First-principles data

CaTiO₃/CaZrO₃ superlattice (perovskite structure, (001) orientation), 1 and 1 cation planes in turn, stress-free, space group P21, pseudocubic axes a ≤ b
functional: PBEsol on r²SCAN+rVV10 geometries
remark: not checked against measurements
average zirconium Born charge along a: 5.78 e
mean zirconium dynamical effective charge along the b axis: 5.94 e
mean Born effective charge Z*_cc of Zr: 6.43 e
average oxygen Born charge along a: -2.78 e
mean oxygen dynamical effective charge along the b axis: -2.82 e
mean Born effective charge Z*_cc of O: -2.87 e